DFT results

crystal; symmetry; system; experiment; functional; result
monoclinic Be2Mn2Al3Rh5Se16; P2/m; -; -; r²SCAN; "decomposition energy (negative if stable) 77 meV/atom; energy of cohesion 4.00 eV/atom; D(EF) 0.12 per eV per atom"
Li5Ga2Al2; P-3m1; -; -; GGA-PBEsol; "modulus of elasticity in shear 42 GPa; E 95 GPa"
KNaTaWO6; P4bm; -; -; r²SCAN; "density ρ 7.19 g cm⁻³; decomposition energy (negative if stable) 10 meV/atom; energy of cohesion 6.09 eV/atom; D(EF) 0.09 per eV per atom"
orthorhombic Sc15CO6N8; Immm; -; -; r²SCAN; net magnetic moment μ 0.00 μB/atom
monoclinic Cu2Mg2Hg3CdGa2Te10; C2; -; -; r²SCAN; bulk modulus 44 GPa
Ca2AgNi2V3O12; I41/acd; -; -; r²SCAN+U; V/N 11.9 Å3/atom
PdVO2; R-3m; -; -; r²SCAN; formation energy -1.81 eV/atom
Ca3V2O8; C2/c; -; Ca3V2O8 (R3c): formation enthalpy = -3782.5 kJ/mol (298 K); r²SCAN+U; formation energy -3.02 eV/atom
rhombohedral TiGeCl6; R3; -; -; a fit to the RPA's screening (on r²SCAN's bands); screening parameter μ 1.22 Å⁻¹
cubic calcium indium oxide Ca3InO; Pm-3m; -; -; r²SCAN, with independent particles; "optical constant k of the film at 248 nm 1.53; Re(ñ) of the film at 248 nm 1.36"
La7AcO8Te2Se2; Amm2; -; -; r²SCAN+rVV10; bulk modulus 75 GPa
monoclinic Ba3CaAlO4(AsO4); Pc; -; -; HSE; computed energy band gap 4.87 eV
rhombohedral magnesium iron palladium oxide MgFe2PdO6; R3; -; -; r²SCAN+U; "density ρ 5.45 g cm⁻³; decomposition energy (negative if stable) 34 meV/atom"
K6LiCu3Si2As6; R32; -; -; r²SCAN+rVV10; "density ρ 3.50 g cm⁻³; decomposition energy (negative if stable) 40 meV/atom; energy of cohesion 3.11 eV/atom"
Rb2ZnGeTe4; C2/c; -; -; HSE; computed energy band gap 1.23 eV
monoclinic NaNbSiO5; P21/c; -; -; r²SCAN; net magnetic moment μ 0.00 μB/atom
triclinic magnesium molybdenum oxide MgMoO4; P-1; -; -; r²SCAN; "density ρ 3.12 g cm⁻³; energy of cohesion 5.59 eV/atom"
tetragonal ordered GaSb0.75As0.25; I-42m; -; -; r²SCAN+rVV10; formation energy -0.25 eV/atom
hexagonal dysprosium copper silicide DyCuSi; P63/mmc; -; -; r²SCAN; formation energy -0.74 eV/atom
tetragonal Fe8Co3Cu intermetallic; P4/mmm; start: PBEsol; -; G₀W₀@PBEsol; "τe at 2 eV (G₀W₀, PBEsol starting point) 3.7 fs; electron IMFP at 2 eV from PBEsol-based G0W0 1.1 nm; τh at 2 eV (G₀W₀, PBEsol starting point) 4.2 fs; hole IMFP at 2 eV from PBEsol-based G0W0 0.6 nm; electron IMFP at 5 eV from PBEsol-based G0W0 1.2 nm; majority-to-minority electron IMFP ratio λ↑/λ↓ at 2 eV from G₀W₀ with a PBEsol starting point 31.8"
monoclinic yttrium carbide Y4C7; P21/c; -; -; HSE; formation energy -0.35 eV/atom
rhombohedral silver beryllium aluminum oxide AgBe3AlO5; R3m; -; -; r²SCAN; formation energy -2.64 eV/atom
tetragonal Tl2HgSiSe4; I-42m; -; -; HSE; computed smallest direct band-gap energy Eg,dir 1.32 eV
orthorhombic CaNbO2F; Ama2; -; -; r²SCAN; net magnetic moment μ 0.00 μB/atom
trigonal RbCrVO3F3; P3; -; -; Boltzmann equation in the hybrid HSE06; "relative coherence contribution to the lattice thermal conductivity at 300 K (HSE06) 9.00 %; average frequency-normalised phonon broadening at 300 K at the HSE06 level 2.6 %"
cubic Sc3Co4Cu intermetallic; Im-3m; -; -; a learned potential, Reuss's bound at 300 K, on a structure that the potential relaxed and DFT didn't; MLFF Reuss bound on the bulk modulus at T = 300 K 116.1 GPa
monoclinic KBaTiNbO6; Pm; -; -; r²SCAN; εs 45.3
triclinic copper nickel oxide CuNi3O7; P-1; -; -; r²SCAN; "largest atomic magnetic moment 0.98 μB; magnetization 0.00 T; lowest energy among non-FM spin configurations, referenced to FM -3 meV per magnetic atom"
hexagonal MgTeS3; P63; (10-10) surface; -; r²SCAN+rVV10; IP 6.02 eV
tetragonal ScTi2Ru3 intermetallic; P4/mmm; (101) surface; -; GGA-PBEsol; work function Φ 3.75 eV
tetragonal lithium silver gold antimonide Li4AgAuSb2; P-4m2; (101) surface; -; r²SCAN; surface energy 0.47 J/m^2
AgAlP2S6; P2/c; -; -; HSE06+D3; formation energy -0.53 eV/atom